DFT results

In5S5Cl (space group #11)
functional: DFT-r2SCAN
effective electron mass in the b direction: 0.35 m0
electron mass 26° off the [10−1] direction: 0.62 m0
electron mass 3° off the [101] direction: 1.1 m0

TiCuGeSi (space group #129)
functional: DFT-r2SCAN
shear modulus: 86.4 GPa
Young's modulus: 214 GPa
Poisson's ratio σ: 0.24
mass density: 6.21 g/cm³
bulk modulus −V(∂P/∂V): 134 GPa
universal anisotropy index (5G_V/GR + KV/KR − 6): 0.38

CaIr6Ga12 (space group #166)
functional: DFT-r2SCAN
avg. Im ε_inter for λ from 800 to 2500 nm: 30

C9H15NOS (space group #2)
functional: r²SCAN+rVV10
effective hole mass 14° away from the [110] direction: 2.2 m0
hole effective mass mh* at 15° from the (001) normal: 4.2 m0
hole eff. mass (22° from a): 9.0 m0

La2H4Po (space group R-3m)
functional: DFT-HSE06
computed min. direct gap: 2.43 eV
computed band-gap energy (incl. SOC): 1.55 eV
computed direct band gap with SOC: 1.75 eV

Zr2Rh6B (space group #225)
functional: DFT-r2SCAN
ħω_p (intraband, unscreened): 4.81 eV
lowest-energy plasmon: 10.64 eV
total solar absorptance of an opaque surface: 45 %
visible light transmittance of a 10 nm film: 20 %
avg. Im ε_inter for λ from 800 to 2500 nm: 28

C2H8Cl2MnN4O2 (space group #45)
functional: r²SCAN+rVV10
2p orbital population per N atom (occupied states): 4.2
VBM-referenced center of mass of the occupied N 2p partial DOS: -6.34 eV
1s orbital population per H atom (occupied states): 0.5
VBM-referenced center of mass of the occupied H 1s partial DOS: -8.77 eV
3p orbital population per Cl atom (occupied states): 5.7
VBM-referenced center of mass of the occupied Cl 3p partial DOS: -2.99 eV

Y4AuPSe2 (space group #10)
functional: DFT-r2SCAN
single-crystal elastic constant C46: 19.7 GPa